Q: What does GGA-PBEsol give for neutral aluminum on the iron site (Al_{Fe}) in Al2FeB2 (space group P4/mbm, no. 127) (40-atom cell)?
A: The density of states within about 0.4 eV of the Fermi level is 0.346 states/eV per atom, the spin polarisation near the Fermi level is -1.31 %, the net spin moment of the cell is 2.808 μB and the largest spin moment on one atom is 0.571 μB.

Q: What does MS-B86bl give for arsenic at the sulfur position (As_{S}) (next to 2 Mo and 1 V) in VMo2ZrS8 (space group Pmm2, no. 25) (1 in 16)?
A: The density of states within about 0.4 eV of the Fermi level is 0.550 states/eV per atom.

Task: estimate the HSE12s result for Y6SiTe3S2 (space group C2/m, no. 12).
Answer: density of states within about 0.4 eV of the Fermi level 0.327 states/eV per atom

Q: What does MN15-L give for Bi substituting for S (next to 2 Mo and 1 Nb) in NbMo3S3Se5 (space group Cm) (1 in 6) (remark: doubtful: the average over energy may be far from the value at the Fermi level itself, and can even change the other way)?
A: The density of states within about 0.4 eV of the Fermi level is 0.249 states/eV per atom.

Q: What does mBEEF give for a neutral aluminum interstitial (Al_{i}) in Al4CoIr2 (space group R-3m, no. 166) (28-atom cell)?
A: The density of states within about 0.4 eV of the Fermi level is 0.423 states/eV per atom.

Q: What does vdW-DF2 give for Si5C (space group P2/m, no. 10)?
A: The density of states within about 0.4 eV of the Fermi level is 0.079 states/eV per atom.

Q: What does GGA-PBEsol give for VMn3Ag3Se8 (space group R-3m, no. 166)?
A: The density of states within about 0.4 eV of the Fermi level is 0.484 states/eV per atom, the spin polarisation near the Fermi level is 45.39 % and the largest spin moment on one atom is 3.645 μB.

Q: What does r²SCAN give for a neutral vacant copper site (Va_{Cu}) in CuPt2Y (space group P4/mmm, no. 123) (32-atom cell)?
A: The density of states within about 0.4 eV of the Fermi level is 0.193 states/eV per atom.

Q: What does GAM give for P substituting for N (site 5 of 6) in TaMo7N8 (space group Cm) (1 in 16)?
A: The density of states within about 0.4 eV of the Fermi level is 0.437 states/eV per atom.

Q: What does GGA-PBEsol give for VZrS4 (space group Pc, no. 7)?
A: The density of states within about 0.4 eV of the Fermi level is 0.314 states/eV per atom, the spin polarisation near the Fermi level is 79.01 %, the shear modulus (Hill average) is 38.40 GPa, the Young's modulus (Hill average) is 100.3 GPa, the largest spin moment on one atom is 1.020 μB and the Poisson's ratio (Hill average) is 0.306.

Task: estimate the GGA-PBEsol result for cadmium at the tin position (Cd_{Sn}) in SnGa2La2 (space group P4/mbm, no. 127) (1 in 6).
Answer: density of states within about 0.4 eV of the Fermi level 0.661 states/eV per atom

Task: estimate the GGA-PBEsol result for InAg2CuBa (space group I4mm, no. 107).
Answer: density of states within about 0.4 eV of the Fermi level 0.497 states/eV per atom

Q: What does HSE give for Cu3La (space group P63/mmc, no. 194)?
A: The density of states within about 0.4 eV of the Fermi level is 0.443 states/eV per atom and the highest zone-centre vibration of the computed cell is 197.1 cm⁻¹.

Task: estimate the MGGAC result for niobium at the chromium position (Nb_{Cr}) in AlMnCr (space group I4mm, no. 107) (1 in 9).
Answer: density of states within about 0.4 eV of the Fermi level 0.597 states/eV per atom

Task: estimate the GGA-PBEsol result for Ba2Au3Ga4Ge (space group C222).
Answer: density of states within about 0.4 eV of the Fermi level 0.492 states/eV per atom

Task: estimate the HSE result for copper at the silver position (Cu_{Ag}) in AgFr2F6 (space group Fm-3m, no. 225) (1 in 4).
Answer: density of states within about 0.4 eV of the Fermi level 0.125 states/eV per atom, spin polarisation near the Fermi level 98.93 %, net spin moment of the cell 4 μB and largest spin moment on one atom 1.282 μB

Q: What does r²SCAN+D3(BJ) give for Sc3As2 (space group Pnma, no. 62)?
A: The density of states within about 0.4 eV of the Fermi level is 0.724 states/eV per atom.

Task: estimate the HISS result for neutral tantalum on the cobalt site (Ta_{Co}) in CuCo2Ta (space group P4/mmm, no. 123) (32-atom cell).
Answer: density of states within about 0.4 eV of the Fermi level 0.241 states/eV per atom

Task: estimate the r²SCAN-L result for GaPdMg (space group P-62m, no. 189).
Answer: density of states within about 0.4 eV of the Fermi level 0.364 states/eV per atom

Task: estimate the r²SCAN result for Al10Co4TiTa (space group C2/m, no. 12).
Answer: density of states within about 0.4 eV of the Fermi level 0.543 states/eV per atom

Q: What does HSE give for cadmium at the platinum position (Cd_{Pt}) (10-fold site) in Pt2Ge (space group P31m, no. 157) (1 in 18)?
A: The density of states within about 0.4 eV of the Fermi level is 0.120 states/eV per atom.

Q: What does HISS give for a neutral vacant phosphorus site (Va_{P}) (3-fold site) in PdMnP (space group P31m, no. 157) (27-atom cell)?
A: The density of states within about 0.4 eV of the Fermi level is 0.225 states/eV per atom, the spin polarisation near the Fermi level is 30.66 %, the net spin moment of the cell is 36.8 μB and the largest spin moment on one atom is 4.236 μB.

Q: What does GGA-PBEsol give for a neutral Ir-on-Mo antisite in Ti4MoIr3 (space group I4/mmm) (32-atom cell)?
A: The density of states within about 0.4 eV of the Fermi level is 0.848 states/eV per atom.

Q: What does HSE give for palladium at the cobalt position (Pd_{Co}) (site 2 of 2) in Ni15PtCo4 (space group P4/mmm, no. 123) (25% Pd) (remark: doubtful: the cell isn't fully relaxed)?
A: The density of states within about 0.4 eV of the Fermi level is 0.412 states/eV per atom, the spin polarisation near the Fermi level is -43.75 %, the net spin moment of the cell is 19.64 μB and the largest spin moment on one atom is 2.220 μB.